Calculated properties

| compound | space group | system | method | result |
|---|---|---|---|---|
| trigonal N3 Ti2 Zr1 | P-3m1, No. 164 | - | DFT (PBEsol) | electronic DOS in a window of about ±0.2 eV centered on the Fermi energy 0.354 states/eV per atom |
| tetragonal Ca2 Mn1 O6 V1 | P4/mmm, No. 123 | - | DFT (PBEsol) | calculated band-gap energy 0.00 eV |
| hexagonal Co6 Ge3 Mg1 Si3 | P-6m2, No. 187 | - | DFT (PBE) | electronic DOS in a window of about ±0.4 eV centered on the Fermi energy 0.536 states/eV per atom |
| MgAl2 | Fd-3m | +1.5% biaxial strain in the (001) plane, other dimensions held | DFT-LDA | electronic DOS in a window of about ±0.2 eV centered on the Fermi energy 0.358 states/eV per atom |